Simulation summary

| Crystal | Symmetry | Method | Calculated onset above band gap [eV] | Onset of direct absorption at 10 per μm [eV] | Direct absorption at 589 nm [per μm] | Efficiency of an ideal solar cell 0.5 μm thick by direct absorption [%] |
|---|---|---|---|---|---|---|
| AcBeZrN₃ | P2₁/m, no. 11 | r2SCAN shifted to the HSE06 gap | 0.43 | 3.40 | 3.4 | 21.0 |
| KRuH₂Cl₈ | P1̄, no. 2 | r2SCAN+rVV10 shifted to the HSE06 gap | 0.02 | 2.07 | 15 | 23.3 |